We ran rev-vdW-DF2 on wurtzite CdSe (space group #186) (-1% uniaxial strain along [0001]) and found that its E(ε) − E(0) is 0.501 meV per atom and its σ (uniaxial, tension positive) is -0.533 GPa.
We ran GFN1-xTB (tight binding) on rhombohedral ordered Ge₀.₇₅Si₀.₂₅ (space group #160) (-0.75% biaxial strain in the (0001) plane) and found that its E(ε) − E(0) is 1.266 meV per atom and its mean in-plane normal stress in the tension-positive convention is -1.145 GPa.
We ran PET-OMat-S (machine-learned potential) on orthorhombic CoCu (space group #25) (+1.5% biaxial strain in the (001) plane, other dimensions held) and found that its E(ε) − E(0) is 6.114 meV per atom and its mean in-plane normal stress in the tension-positive convention is 5.521 GPa.
We ran MACE-MPA-0+D3(BJ) (machine-learned potential) on As2S3 (space group P-1) (-1.5% uniaxial strain along [100]) (remark: doubtful: a label or description may not fit the structure that was computed) and found that its E(ε) − E(0) is 0.556 meV per atom and its σ (uniaxial, tension positive) is -0.540 GPa.
We ran CHGNet 0.3.0 (machine-learned potential) on orthorhombic HfTiGe₂Si₂ (space group #22) (-1.6% biaxial strain in the (010) plane) and found that its E(ε) − E(0) is 4.365 meV per atom and its mean in-plane normal stress in the tension-positive convention is -2.544 GPa.
When Li2Ga2Se3S (space group Cm) (-1% biaxial strain in the (001) plane) is calculated with DFT-PBEsol, the E(ε) − E(0) is 0.742 meV per atom and the mean in-plane normal stress in the tension-positive convention is -0.526 GPa.
We ran PET-OMat-S (machine-learned potential) on Ga4Sb3P (space group P-43m) (+0.5% biaxial strain in the (001) plane) and found that its E(ε) − E(0) is 0.359 meV per atom and its mean in-plane normal stress in the tension-positive convention is 0.406 GPa.
We ran SevenNet-0 (machine-learned potential) on orthorhombic BaPbTi₂O₆ (space group #25) (+2% uniaxial strain along [001], other dimensions held) (remark: doubtful: it relaxed to a cell whose proportions differ from the given one's by over 8%) and found that its E(ε) − E(0) is 0.368 meV per atom and its σ (uniaxial, tension positive) is 0.412 GPa.
We ran DFT-PBE on SrCu2O2 (space group I41/amd) (+0.8% biaxial strain in the (001) plane) and found that its E(ε) − E(0) is 0.368 meV per atom and its mean in-plane normal stress in the tension-positive convention is 0.642 GPa.
When cubic ZrI₄ (space group #215) (+2% biaxial strain in the (001) plane) is calculated with DFT (LDA), the E(ε) − E(0) is 1.360 meV per atom and the mean in-plane normal stress in the tension-positive convention is 0.284 GPa.
We ran DFT-PBE on tetragonal CaSrTi₂O₆ (space group #99) (-1.5% biaxial strain in the (001) plane) and found that its E(ε) − E(0) is 3.003 meV per atom and its mean in-plane normal stress in the tension-positive convention is -2.199 GPa.
When tetragonal WTiO₄ (space group #113) (+4.5% biaxial strain in the (001) plane, other dimensions held) is calculated with CHGNet 0.3.0 (machine-learned potential) (remark: doubtful: it relaxed to a cell whose proportions differ from the given one's by over 8%), the E(ε) − E(0) is 35.92 meV per atom and the mean in-plane normal stress in the tension-positive convention is 10.78 GPa.